{"compound": "tetragonal CdS₂Zn", "space_group": "#115", "system": "-2.4% (001) biaxial strain", "method": "DFT-PBEsol", "softest optical mode frequency at q = 0 (negative if unstable) [1/cm]": 63.81}